DFT results

formula & case & theory & remark & contact hyperfine coupling to the Zn-67 nucleus [MHz] & smallest-magnitude ⁶⁷Zn A-tensor principal component [MHz] & ⁶⁷Zn hyperfine coupling Ayy (intermediate-magnitude principal value) [MHz] & principal ⁶⁷Zn HFCC (largest in magnitude) [MHz] \\
\hline
amorphous InGaZnO4 & Zn atom (neighbours O at 1.90, 1.96 and 2.02 Å; nearest metal In at 3.03 Å; 1.89 Å from the defect) at an O vacancy (charge +1; the missing O was bonded to 2 In and 2 Zn; nearest metals Zn at 1.9 Å, In at 2.1 Å, In at 2.4 Å, Ga at 3.0 Å and Zn at 3.4 Å) & DFT-r2SCAN & not checked against measurements; a learned potential made the glass; it may ionize in a larger cell; the isotropic part lacks core polarization; this form is never the stable one in HSE06 & 198 & 190 & 191 & 214 \\
a-GaZnO (Ga:Zn = 1:5) & Zn atom (neighbours O at 1.93, 1.98, 1.98 and 1.99 Å; nearest metal Zn at 2.89 Å; 4.16 Å from the defect) at interstitial H (charge 0; as H on metal; nearest metals Zn at 1.7 Å, Zn at 1.8 Å, Zn at 3.1 Å, Zn at 3.3 Å and Ga at 3.3 Å) & DFT-r2SCAN & a learned potential made the glass; the structure isn't a minimum in HSE06; the isotropic part lacks core polarization; this form is never the stable one in HSE06 & -16.6 & -13.2 & -16.3 & -20.2 \\
a-GaZnO (Ga:Zn = 1:1) & Zn atom (neighbours O at 1.98, 2.01 and 2.09 Å; nearest metal Zn at 2.73 Å; 1.57 Å from the defect) with the most spin in its sphere at an O vacancy (charge +1; the missing O was bonded to 1 Ga and 2 Zn; nearest metals Zn at 1.6 Å, Zn at 2.0 Å, Ga at 2.8 Å, Ga at 3.2 Å and Ga at 3.4 Å) & DFT-r2SCAN & not checked against measurements; a learned potential made the glass; the isotropic part lacks core polarization; this form is never the stable one in HSE06 & 622 & 611 & 611 & 645 \\
a-InZnO (In:Zn = 1:2) & Zn atom (neighbours O at 1.90, 1.92 and 1.95 Å; H at 1.78 Å; nearest metal Zn at 2.76 Å; 1.78 Å from the defect) at interstitial H (charge 0; as H on metal; nearest metals Zn at 1.7 Å, Zn at 1.8 Å, In at 2.8 Å, Zn at 2.9 Å and Zn at 3.3 Å) & LAK on r2SCAN geometries & a learned potential made the glass; the structure isn't a minimum in HSE06; the isotropic part lacks core polarization; this form is never the stable one in HSE06 & -28.8 & -17.4 & -28.5 & -40.5 \\